gas-phase dissociation As(OMe)2⁻ → As(OMe)⁻ + OCH3 by ωB97M-V//ωB97X-D3(BJ) (remark: not checked against measurements) -> dissociation energy (T = 0 K) 3.07 eV
aluminium arsenide, Au dopant on an Al site by hybrid DFT (HSE06) -> nearest-neighbor Au-As distance (charge state -2) 2.47 angstrom, gold displacement from the lattice site in the -2 charge state 0.15 angstrom